Calculated properties

Formula & Functional & Result \\
\hline
F-43m InSb(100) on R-3m AgInO2(01-12) & r²SCAN+rVV10 with HSE06 band edges & hole barrier from InSb into AgInO2 1.75 eV; electron barrier from AgInO2 into InSb 0.220 eV \\
PbSe(111)/TeO2(110) heterostructure & r²SCAN+rVV10 with HSE06 band edges & hole barrier from PbSe into TeO2 2.25 eV; electron barrier from TeO2 into PbSe -1.57 eV \\